| Crystal | Space group | System | Theory | Remark | Result |
|---|---|---|---|---|---|
| orthorhombic InAsS3 | Cmc21 | sulfur on the arsenic site (S_As), growth conditions most conducive to defect formation | r2SCAN+rVV10 with HSE06 band edges | - | formation energy at the VBM for charge state +1 0.53 eV; formation energy at the VBM for charge state 0 1.03 eV; formation energy at the VBM for charge state -1 1.53 eV |
| CuHg2AlTe4 | Pmn21 | F on Te's site, site 2a at 0 0.14 0.65, in the growth that favours it most | r2SCAN+rVV10 with HSE06 band edges | - | formation energy at the VBM for charge state +1 1.39 eV; formation energy at the VBM for charge state -1 2.17 eV; formation energy at the VBM for charge state -2 3.41 eV; formation energy at the VBM for charge state -3 4.59 eV |
| tetragonal Na2Li(NH2)3 | P42/m | lithium vacancy defect (Vac_Li), Δμ from equilibrium with the host's decomposition products | r2SCAN with HSE06 band edges | further charges may be stable | formation energy at the VBM for charge state 0 2.08 eV; formation energy at the VBM for charge state -1 3.72 eV |
| BaBiBS4 | C2/m | S on B's site, in the growth that favours it most | r2SCAN with HSE06 band edges | - | formation energy at the VBM for charge state +1 -0.51 eV; formation energy at the VBM for charge state 0 1.34 eV; formation energy at the VBM for charge state -1 2.29 eV |
| monoclinic Cd2Sn2AsP3 | C2 | arsenic vacancy defect (Vac_As), growth conditions most conducive to defect formation | r2SCAN+rVV10 with HSE06 band edges | further charges may be stable | formation energy at the VBM for charge state 0 1.37 eV; formation energy at the VBM for charge state -1 1.97 eV |
| GaAl2Sb3 | Cc | Sb on Al's site, site 4a at 0.0 0.42 1.0, in the growth that favours it most | r2SCAN+rVV10 with HSE06 band edges | - | formation energy at the VBM for charge state +2 0.45 eV; formation energy at the VBM for charge state +1 0.92 eV; formation energy at the VBM for charge state 0 1.75 eV; formation energy at the VBM for charge state -1 3.18 eV; formation energy at the VBM for charge state -2 4.64 eV; formation energy at the VBM for charge state -3 6.45 eV |
| orthorhombic CaTiO3 | - | lanthanum substitutional on calcium (La_Ca), growth conditions most conducive to defect formation | r2SCAN with HSE06 band edges | further charges may be stable; By its imaginary polar vibration the perfect crystal would distort at 0 K, and these numbers are for the undistorted form | formation energy at the VBM for charge state +1 -3.72 eV; formation energy at the VBM for charge state 0 0.20 eV |
| rhombohedral ZnAlAsS | R3m | arsenic vacancy defect (Vac_As), growth conditions most conducive to defect formation | r2SCAN with HSE06 band edges | further charges may be stable | formation energy at the VBM for charge state -3 9.26 eV |